Calculations on Cl6CsRbZr (space group F-43m) with SCAN (remark: doubtful: it includes the strain energy of another functional's geometry) yield an energy relative to the composition-weighted average of Rb2ZrCl6 and Cs2ZrCl6 in their Fm-3m forms of 1.766 meV/atom.